Computed values

When an O atom (in C9H17N2O3Zr; bonded to 2 O) of the adsorbed product of the step O-Zr(C5H5)(NMe2)2* + O3 → O-Zr(NMe2)2(C5H5O3)* (earlier: ZrCp(NMe2)3 binds at O-H and loses NMe2 as HNMe2) on SiO₂(101) (α-cristobalite, single SiOH: 4.9 nm⁻²) (surface coverage 0.61 nm⁻²) is calculated with r²SCAN ΔSCF on r²SCAN+rVV10 geometries (remark: not checked against measurements; the product may have lower forms), the initial-state part of the O 1s shift (relative to O bonded to 2 O in gaseous O3) is -4.21 eV.